1. CuGe₄NiPt₂ (P2/m, #10): r2SCAN+rVV10 density 10.61 g/cm³, cohesive energy 4.98 eV/atom, states at Fermi level 0.348 per eV per atom
2. Au₅Mn (P3̄m1, #164): r²SCAN density 16.61 g/cm³, energy above competing phases 96 meV/atom, cohesive energy 3.46 eV/atom, states at Fermi level 0.33 per eV per atom